r²SCAN+rVV10 run on trigonal SnSi2Br4 (#164) finished: net magnetization = 0.0 μ_B/atom
a learned potential, on a structure that the potential relaxed and DFT didn't run on trigonal Be2VN3 (#164) finished: MLIP-relaxed volume (no DFT relaxation) = 7.99 Å³/atom, E_f (MLIP energy and geometry, not DFT-relaxed) = -0.836 eV atom⁻¹, ML-potential decomposition energy (negative if stable, structure relaxed by the potential and not by DFT) = 250 meV per atom
r²SCAN+rVV10 run on Ag2Te4ICl (C2) finished: density = 5.67 g/cc, cohesive energy = 2.60 eV atom⁻¹
r²SCAN+rVV10 run on KPtTe2 (C2/m) finished: E_f = -0.7 eV atom⁻¹
PBE run on tetragonal LuVGe (#139) finished: V/N = 19 Å³/atom
r2SCAN run on monoclinic Na2CuFe3O8 (#6) finished: V/N = 11 Å³/atom
r²SCAN+D4 run on MoTeS (Pnma) finished: density = 6.49 g/cc, energy relative to competing phases = 138 meV per atom, density of states at the Fermi energy = 0.11 per eV per atom
r2SCAN run on Ni6AlSi (P4/mmm) finished: net magnetization = 0.2 μ_B/atom
r2SCAN run on B4 MgO finished: E_f = -2.9 eV atom⁻¹ [measured: MgO (fcc, Fm-3m): formation enthalpy = -143.84 kcal/mol (298 K)]
r²SCAN+U run on rock salt NiO finished: shear modulus = 107.8 GPa, Young's modulus (Y) = 277 GPa [measured: shear modulus = 84 GPa (298 K, fully dense), Young's modulus = 220 GPa (298 K, fully dense)]
r²SCAN+U run on orthorhombic LiVSi2O6 (#60) finished: theoretical minimum direct band gap = 1.77 eV
r²SCAN+U, by a search for non-collinear orders run on trigonal Ni4Mn5F18 (#150) finished: M_tot (noncollinear) = 17 μB per formula unit
r2SCAN run on orthorhombic CaVO3 (#74) finished: net magnetization = 0.2 μ_B/atom
r2SCAN run on monoclinic CuThCl6 (#5) finished: V/N = 30 Å³/atom
an optimally tuned hybrid (PBE-based) run on monoclinic BiB3O6 (#5) finished: tuned short-range exact-exchange mixing parameter = 28.7 %, Wannier function spread (tuning orbital) = 0.89 Å²
r²SCAN+rVV10 run on AlF3 (Pm-3m) finished: net magnetization = 0.0 μ_B/atom
HSE06 run on tetragonal RbV2HSe2 (#123) finished: E_f = -1.2 eV atom⁻¹
PBE run on Na3Mn4O8 (C2/m) finished: E_f = -1.7 eV atom⁻¹
r²SCAN+U+rVV10 run on orthorhombic VSCl2 (#44) finished: theoretical minimum direct band gap = 1.90 eV
r²SCAN+rVV10 run on KPbP (P63mc) finished: E_f = -0.4 eV atom⁻¹
r2SCAN run on hexagonal BaHg2F6 (#174) finished: E_f = -2.4 eV atom⁻¹
r2SCAN run on monoclinic KFeO(SO4) (#9) finished: V/N = 14 Å³/atom
HSE06 run on trigonal LuThO2N (#156) finished: E_f = -2.9 eV atom⁻¹
r2SCAN run on rhombohedral TlHg(NO2)3 (#146) finished: density = 5.56 g/cc, energy relative to competing phases = 116 meV per atom, cohesive energy = 3.40 eV atom⁻¹
r²SCAN+rVV10 run on orthorhombic AuIn2AsTe2 (#21) finished: shear modulus = 12 GPa, Young's modulus (Y) = 32 GPa
r²SCANh run on monoclinic MgBe2H6 (#5) finished: V/N = 9 Å³/atom
HSE06 run on monoclinic Cu2TiO3 (#11) finished: V/N = 13 Å³/atom
r2SCAN run on GdPtAl (Pnma) finished: maximum local magnetic moment = 7.10 μ_B, saturation magnetisation μ_0M_s = 0.00 T, absolute value of the spin polarization at E_F = 0.0 %, E(lowest non-FM order) − E(FM) = -7 meV per magnetic atom
r2SCAN run on tetragonal K2Ni2O3 (#139) finished: density = 2.69 g/cc, energy relative to competing phases = 262 meV per atom, cohesive energy = 3.84 eV atom⁻¹
PBE run on tetragonal K2Mg2BiSb (#99) finished: theoretical E_gap = 0.8 eV
r2SCAN run on monoclinic KPt(PO4)2 (#12) (remark: the magnetic order is undecided) finished: net magnetization = 0.0 μ_B/atom
r2SCAN run on tetragonal RbFeO4(CO)2 (#113) finished: V/N = 19 Å³/atom